crystal & space group & case & theory & remark & result \\
\hline
bare monoclinic HfO2(-111) & - & Ta atom (in C8H24N4Ta; bonded to 4 N, and to 2 O of the surface) of the adsorbed product of the step Ta(NMe2)5 → Ta(NMe2)4* + NMe2*, coverage 0.76 per nm² & PBEsol ΔSCF on r2SCAN+rVV10 geometries & its lab check passed, but had no case like this; its calibration, in a metal, may not carry over; the product may have lower forms; less sure, as electrons probably drifted into a level that the hole pulls down; less sure for a transition metal in a compound & Ta 4f7/2 BE (vs. E_vac of the adsorbate-free surface, one-point calibration to experiment) 30.29 eV \\
a-InGaZnO (In:Ga:Zn = 1:1:2) & - & Ga atom (with a share of the trapped electrons; neighbours O at 1.89, 1.91 and 1.92 Å; nearest metal Zn at 2.45 Å; 3.36 Å from the defect) at interstitial H (charge -1; as a hydroxyl; nearest metals Zn at 2.5 Å, Zn at 2.6 Å, Ga at 2.7 Å, In at 2.9 Å and Zn at 3.0 Å) & r2SCAN meta-GGA & not checked against measurements; a learned potential made the glass; metals trap two of the electrons, and in HSE06 such forms are almost never as stable as charge +1; includes a lasting rearrangement of the glass; without the cell's charged background, about 0.2 eV higher per unit of positive charge; with the core hole its sign may differ & initial-state contribution to the Ga 1s binding energy shift from the average over Ga atoms in the defect-free film -0.03 eV; initial-state Ga 1s core-level binding energy shift relative to the same atom in the defect-free structure 0.14 eV \\
MgZnSe2 & P-4m2 & Pb on Mg's site, an ordered alloy & DD-RSH-CAM & - & emission linewidth at 300 K for electron capture by the +1 charge state 0.37 eV \\
splitting of adsorbed Al(CH₃)₂Cl into adsorbed Al(CH₃)₂ and one chlorine adatom on the Al-terminated (001) face of theta-phase CuAl₂ precovered with iodine at an areal density of 6.8 atoms/nm² & - & surface cell area 1.46 nm² & rev-vdW-DF2 & this method missed its lab check on clean surfaces' barriers; the saddle has no imaginary mode on a rigid slab; the surface itself rearranges & barrier height from the adsorbed reactant to the transition state 0.72 eV \\
gas-phase dissociative ionization Mn(OH)(acac) + e⁻ → Mn(OH)⁺ + acac + 2 e⁻ & - & acac: acetylacetonato & B2GP-PLYP-D3(BJ)//ωB97X-D3(BJ) & not checked against measurements & 0 K thermochemical limit for the reaction 12.03 eV \\
a-InGaZnO (In:Ga:Zn = 2:1:2) & - & O atom (bonded to 4 Zn; 3.72 Å from the defect) at an O vacancy (charge +2; the missing O was bonded to 1 In and 3 Zn; nearest metals Zn at 1.9 Å, Zn at 2.4 Å, Zn at 2.4 Å, In at 2.6 Å and Zn at 3.1 Å) & r2SCAN meta-GGA & not checked against measurements; a learned potential made the glass; without the cell's charged background, about 0.2 eV higher per unit of positive charge; with the core hole its sign may differ & initial-state contribution to the O 1s binding energy shift from the average over O atoms in the defect-free film 0.08 eV; initial-state O 1s core-level binding energy shift relative to the same atom in the defect-free structure -0.07 eV \\
RuSi & Pm-3m & W migration by the vacancy mechanism, on Ru's site, paired with a vacancy of Ru & PBEsol on r2SCAN geometries & not checked against measurements; may not be converged with the cell's size & solute–vacancy binding energy (positive = attractive) -0.15 eV \\
Si-site vacancy in the interface region of SiO₂ on a 4H-SiC(112̄0) substrate & - & in 4H-SiC at 0.7 Å from interface 1, a (3C, 1O)-coordinated site & TASK & one site in one model; the defect moves or rebonds away from this site; includes a wider rearrangement of the stack; its rebonding leaves an atom further out short of a bond; the same calculation in HSE06 missed its lab check & +1/-1 CTL referenced to the 4H-SiC VBM 2.91 eV; -1/-3 CTL referenced to the 4H-SiC VBM 2.38 eV \\
initially clean rutile GeO₂(110) with 1.9 O atoms per nm² each replaced by 2 F atoms & - & 1.07 nm² surface cell & r2SCAN+rVV10 & sensitive to the slab's thickness & Bader charge state (average net charge) of newly added F attached to 2 Ge -0.72 e; d(F-Ge), mean for added F bonded to 2 Ge 1.935 angstrom \\
amorphous SiO2 with 4.1 OH per nm² & - & surface O atom (bonded to Si, and to Ti of the adsorbate; 0.5 Å below the adsorbate-free surface's top heavy atom; one of 2 alike) beside the adsorbed product of the step O-H* + O-TiI3* → (O)2TiI2* + HI (earlier: TiI4 binds at O-H and loses I as HI), coverage 0.69 per nm² & PBEsol ΔSCF on r2SCAN+rVV10 geometries & its lab check passed, but had no case like this; one small patch, and a learned potential made the glass; the surface is metastable, as it has a lower form; the product may have lower forms & O 1s BE (vs. E_vac of the adsorbate-free surface, one-point calibration to experiment) 537.32 eV; O 1s binding energy shift relative to the substrate peak -0.85 eV \\
gallium arsenide & F4̄3m & periodically ordered alloy containing 1 Bi_As per 8 As lattice sites, Ga₈As₇Bi (F4̄3m), uncharged cell, pure shear stress on (111) along [112̄], other stresses zero & RPBE & - & τ_true at shear strain γ = 1.4% 0.40 GPa; τ_true at shear strain γ = 3.5% 0.97 GPa; τ_true at shear strain γ = 7% 1.84 GPa; τ_true at shear strain γ = 10.5% 2.57 GPa; τ_true at shear strain γ = 14% 3.16 GPa; τ_true at shear strain γ = 17.5% 3.62 GPa \\
titanium diboride & P6/mmm & AlB₂-type phase, stretched in the [21̄1̄0] direction under uniaxial stress conditions & r2SCAN meta-GGA & past the first instability in r2SCAN & minimum eigenvalue of the acoustic tensor at 20% tensile strain -268.2 GPa; minimum eigenvalue of the acoustic tensor at 22.5% tensile strain -1801.4 GPa \\
MoO2Cl2 adsorbed on Si-terminated tetragonal MoSi2(112) precovered with 4.8 Cl per nm² & - & 1.24 nm² cell & rev-vdW-DF2 & this method missed its lab check on clean surfaces; the surface itself rearranges; the layer rearranges into a higher form than its reference, and a lower one may exist; an adsorbed state may be short-lived & adsorption energy relative to that on the clean surface (positive = destabilized) 0.83 eV \\
amorphous In-Ga-Zn oxide (In:Ga:Zn = 5:1:3) & - & Zn atom (bonded to 4 O; 3.86 Å from the defect) at an O vacancy holding two H (charge 0; as two H on metals; the missing O was bonded to 2 In, 1 Ga and 1 Zn; nearest metals Zn at 2.1 Å, Ga at 2.1 Å, In at 2.2 Å, In at 2.3 Å and In at 3.4 Å) & LAK on r2SCAN geometries & such values missed their lab check; a learned potential made the glass & ⁶⁷Zn C_Q -23.9 MHz \\
gas-phase reaction HfCl4 + Si(OH)3(Si(OH)3) → Hf(Si(OH)3)Cl3 + SiCl(OH)3 & - & second reactant: a molecular model of an oxygen vacancy, which is an Si-Si bond; surface modeled: silica & ωB97X-D3(BJ) & - & Si-Cl distance (new bond, second product) 2.06 angstrom; Mayer bond index for the Si-Cl bond formed in the second product 1.13; Hirshfeld charge on Si in the second product 0.52 e \\
a-InGaO (In:Ga = 1:5) & - & O atom (bonded to 3 Ga; 3.91 Å from the defect) at an O vacancy holding one H (charge +1; as H on metal; the missing O was bonded to 3 Ga; nearest metals Ga at 1.9 Å, Ga at 2.2 Å, Ga at 2.5 Å, Ga at 3.4 Å and Ga at 3.4 Å) & LAK on r2SCAN geometries & such values missed their lab check; a learned potential made the glass; includes a lasting rearrangement of the glass & ¹⁷O quadrupole coupling C_Q (eQV_zz/h) 5.70 MHz \\
uncovered monoclinic ZrO₂ (1̄11) & - & etch step *ZrBr + HBr(g) → *ZrBr-Br + H (on 1 O), where Br is shared with Zr (HBr splitting its H-Br bond; once the site has reacted with 1 HBr), 1.33 nm² surface cell & HSE06-D3(BJ)//r2SCAN+rVV10 & not checked against measurements; other bonds change too; the product isn't quite the equation's & product energy with respect to the separated reactants -1.26 eV \\
a-InGaZnO (In:Ga:Zn = 10:1:1) & - & O atom (bonded to 3 In and 2 Zn; to 3 In and 1 Zn without the defect; 3.06 Å from the defect) at interstitial H (charge -1; as a hydroxyl; nearest metals Ga at 2.4 Å, In at 2.6 Å, In at 2.7 Å, In at 2.7 Å and In at 3.2 Å) & LAK on r2SCAN geometries & such values missed their lab check; a learned potential made the glass; metals trap two of the electrons, and in HSE06 such forms are almost never as stable as charge +1; includes a lasting rearrangement of the glass; the sign means little, as η is near 1 & ¹⁷O quadrupole coupling C_Q (eQV_zz/h) -1.88 MHz \\
Hf₀.₅Zr₀.₅O₂ in the polar orthorhombic Pca2_1 phase & - & Hf₁₆Zr₁₆O₆₄ SQS (one configuration), (011) film strained biaxially by -3%, collective polarization reversal with role reversal of polar and spacer layers & DFT-LDA & the same calculation in r2SCAN+rVV10 missed its lab check; real films switch at far lower fields & forward intrinsic coercive field (maximum-slope estimate from the switching path) 10.7 MV/cm; Ec (intrinsic, max. path slope, backward) 10.7 MV/cm \\
lone Sn adatom on stepped Ag(111) at the B step (triangular microfacet) & - & - & r2SCAN+rVV10 & this method missed its lab check on barriers; the adatom is metastable, as it's lower once it enters or rearranges the surface & hop barrier on the terrace at the top of the step 0.029 eV; step-edge diffusion barrier (hopping along the step's foot) 0.344 eV; interlayer hopping barrier Ea, upper step edge → lower terrace 0.556 eV; step-edge (Ehrlich–Schwoebel) barrier for interlayer hopping, descent saddle minus terrace saddle 0.536 eV; step-descent barrier by exchange, from the upper step edge 0.000 eV; additional step-edge barrier for exchange descent, taken as descent saddle energy minus terrace saddle energy -0.020 eV \\
Si(001)-(2×1):Cl & - & reaction SiH4(g) + Cl* → H* + SiH3Cl(g) (exchange with a surface group; the two bonds swap partners) at a surface Ge atom next to Ge, 2.36 nm² surface cell & RPBE//r2SCAN+rVV10 & not checked against measurements; a higher saddle may lie on the way; other bonds change too; the saddle covers only a later part of the step; the saddle covers only part of the step & Eb,rev referenced to the adsorbed products 1.38 eV \\
substitutional S at the Si site 5.1 Å below the Si/Ti-terminated Ti₅Si₃(0001) surface & - & - & rev-vdW-DF2 & this method missed its lab check on pure metals; not fully relaxed & substitution energy of S for Si (S referenced to gas-phase H₂S minus H₂, Si to solid Si) -0.90 eV \\
the aqueous cleavage of the Si-N bond of SiF3-NHSi(OH)3 (a cluster model of silicon nitride) by water & - & 3 further explicit waters, in pure water, associative path & LC-ωPBE-D3(BJ)/SMD//B3LYP-D4 & this method missed its lab check & relative Gibbs energy of the pre-reactive complex (25 °C, separated reactants as zero) 5.8 kJ mol⁻¹; free energy of the Si–O bond-forming transition state TS1 relative to the isolated reactants at 25 °C 20.0 kJ mol⁻¹; Gibbs energy change from the separated reactants to the first intermediate (adduct) at 25 °C -0.4 kJ mol⁻¹; ΔG of the second intermediate vs. separated reactants (adduct, 25 °C) 8.4 kJ mol⁻¹; relative Gibbs energy of the third transition state (hydrogen transfer, 25 °C, separated reactants = 0) 11.3 kJ mol⁻¹; ΔG(INT3, adduct) vs. separated reactants at 25 °C -17.7 kJ mol⁻¹ \\
a-GaZnO (Ga:Zn = 1:2) & - & Ga atom (neighbours O at 1.83, 1.83 and 1.84 Å; nearest metal Zn at 2.91 Å; 1.91 Å from the defect) at an O vacancy (charge +1; the missing O was bonded to 3 Ga and 1 Zn; nearest metals Ga at 1.7 Å, Ga at 1.9 Å, Ga at 2.3 Å, Zn at 2.4 Å and Ga at 3.1 Å) & HSE06 on r2SCAN geometries & a learned potential made the glass; this form is never the stable one in HSE06 & integrated s spin density within the atom's PAW sphere 0.023 electrons; p component of the local spin magnetization in the PAW sphere 0.055 electrons; l = 2 spin population in the atom's PAW augmentation sphere 0.015 electrons \\